Simulation summary

Crystal	Symmetry	Case	Theory	Remark	Result
Ag<sub>2</sub>Al	No. 8	neutral Al<sub>Ag</sub> defect (site 4 of 4), 36-atom supercell, Al-rich conditions	MACE-MPA-0 (machine-learned potential)	-	defect formation energy -0.02 eV
Sr3Ca3As4P2	P-62m	-	HSE	-	computed widest band gap in the vicinity of the Fermi level 0.747 eV; computed HOMO-LUMO energy gap ΔE<sub>HL</sub> 0.747 eV
AuCuNi<sub>3</sub>Sn<sub>2</sub>	No. 8	-	GGA-PBEsol	-	compression modulus 129 GPa
Zr3RhCu2Al3	P31m	neutral Al vacancy, 27-atom cell, from the pure elements	AM05	doubtful: it includes the strain energy of another functional's geometry	defect formation energy 3.21 eV
WCo<sub>3</sub>Ni<sub>4</sub>	No. 139	Pd<sub>Co</sub> defect (next to 4 Co and 8 Ni), 1/12 substitution	MACE-MPA-0 (machine-learned potential)	-	substitution energy 0.02 eV
In2Ga3As4Sb	Imm2	-	r²SCAN	-	atomic volume 26.2 Å^3/atom
MgHgZn<sub>2</sub>Te<sub>3</sub>Se	No. 8	-	HSE	-	atomic volume 30.0 Å^3/atom
Rb<sub>2</sub>HOCl	No. 11	-	LDA	doubtful: it includes the strain energy of another functional's geometry	formation energy from the elements -1.86 eV/atom